When SnO (space group Pmn21) is calculated with r²SCAN+rVV10, the elastic stiffness constant C11 is 113 GPa, the elastic stiffness constant C12 is 2.5 GPa, the elastic stiffness constant C13 is 16.7 GPa, the elastic stiffness constant C22 is 34.1 GPa, the elastic stiffness constant C23 is 12.1 GPa and the elastic stiffness constant C33 is 18.3 GPa. When Sr6Cu2In (space group Immm) is calculated with r2SCAN, the magnetisation μ_0M is 0.015 T and the electron spin polarisation at ε_F is -16 %. We ran r2SCAN on Y2ScCu4Si4 (space group Immm) and found that its calculated band gap is 0.00 eV. When C8H12CuN6O4 (space group P-1) is calculated with r²SCAN+rVV10, the occupation n_2p per N atom is 3.1, the N 2p-band center vs. VBM (occupied states) is -5.95 eV, the occupation n_1s per H atom is 0.7 and the H 1s-band center vs. VBM (occupied states) is -6.78 eV. When VRh6Pd (space group P4/mmm) is calculated with r2SCAN, the plasma frequency ω_p is 5.91 eV, the r.m.s. Fermi speed is 4.40 ×10⁵ m/s, the interconnect figure of merit ρλ is 6.71 ×10⁻¹⁶ Ω m², the min. plasma freq. is 5.19 eV, the largest principal plasma frequency is 6.23 eV and the resistivity × MFP along the best axis is 6.15 ×10⁻¹⁶ Ω m². We ran r²SCAN+rVV10 on RhSbTe4 (space group P2/m) and found that its plasma frequency ω_p is 4.09 eV, its r.m.s. Fermi speed is 6.36 ×10⁵ m/s, its interconnect figure of merit ρλ is 20.8 ×10⁻¹⁶ Ω m², its min. plasma freq. is 3.76 eV, its largest principal plasma frequency is 4.40 eV and its resistivity × MFP along the best axis is 17.9 ×10⁻¹⁶ Ω m². When Ag7Au3Sb (space group P3m1) is calculated with r2SCAN, the density of states at the Fermi level is 0.29 per eV per atom. When ScRhAl2 (space group Cmcm) is calculated with r2SCAN, the average Sc Bader charge is 1.58 e, the average Rh Bader charge is -3.70 e and the average Al Bader charge is 1.06 e. When NiGe4 (space group I4/mmm) is calculated with r2SCAN, the L* is 86, the a* coordinate in CIELAB color space is -2, the colour coordinate b* is 5 and the chroma in the CIE L*a*b* colour space is 5. When YIrC2 (space group Amm2) is calculated with r2SCAN, the elastic stiffness constant C44 is 123 GPa, the elastic stiffness constant C55 is 51.2 GPa and the elastic stiffness constant C66 is 78.0 GPa. When Cs2NaTl3Br6 (space group C2/m) is calculated with r²SCAN+rVV10, the conduction-band effective mass at 4° from the a axis is 0.41 mₑ, the b-axis electron effective mass is 0.45 mₑ and the electron effective mass in a direction tilted 4 degrees from the perpendicular to the ab plane is 0.71 mₑ. We ran HSE06 on Li3Ho2ErSe6 (space group C2/m) (remark: 4f levels left out) and found that its calculated minimum vertical gap between the valence and conduction bands is 3.00 eV.